compound & symmetry & case & functional & remark & vertical emission energy if radiative (hole capture at charge +1) [eV] & vertical photoionization energy (hole release from charge +2) [eV] \\
\hline
monoclinic hafnium oxide & No. 14 & Re replacing Hf (Re$_\text{Hf}$), net spin 1 μB at charge +2 and 2 μB at charge +1 & HISS & the host also self-traps holes; such values missed their lab check & 1.07 & 3.20 \\